First-principles data

Task: estimate the HSE06-D3(BJ)//r2SCAN+rVV10 result for the etch step H(g) → H (on its neighbour Si), with the surface's Si-Si parted (the first reaction of H• near the Ge-Si dimer bond of (*Ge)2(*SiH)GeH) on Si<sub>0.5</sub>Ge<sub>0.5</sub>(100)-(2×1) with one H per dimer atom (A = 1.22 nm² per surface cell) (remark: not checked against measurements; one random arrangement of the alloy).
Answer: energy of reaction, separated reactants to product -0.96 eV

Task: estimate the optB88-vdW//rev-vdW-DF2 result for Ta(N(CH<sub>3</sub>)<sub>2</sub>)3* → Ta(N(CH<sub>3</sub>)<sub>2</sub>)2* + N(CH<sub>3</sub>)<sub>2</sub>* on the Al-terminated Al<sub>3</sub>Ta(110) surface (remark: this method puts whole depositions too far uphill).
Answer: reaction energy with each species adsorbed separately -0.14 eV

Task: estimate the RPBE//r2SCAN+rVV10 result for the ligand transfer F* + AlCl(CH3)2 → Cl* + AlF(CH3)2, which hands Cl to a top Al atom (originally bonded to 3 O and 3 F; already with 1 Cl in place of as many F) on α-Al<sub>2</sub>O<sub>3</sub>(0001) slab with a fluorinated surface holding 15.3 F per nm² (A = 1.37 nm² per surface cell) (remark: not checked against measurements; a surface atom is also pulled from its site).
Answer: E(adsorbed products) − E(separated reactants) 0.67 eV

Task: estimate the rev-vdW-DF2//r2SCAN+rVV10 result for the reaction Si-H* + Ru(dmpd)2 → Si-Ru(dmpd)* + Hdmpd (with further changes of bonds; Ru(dmpd)2 = bis(2,4-dimethylpentadienyl)ruthenium) on Si(100)-(2×1):H with one H per dimer atom (slab cell with a surface area of 1.18 nm²) (remark: not checked against measurements).
Answer: reaction energy to the adsorbed products, relative to the separated reactants -0.50 eV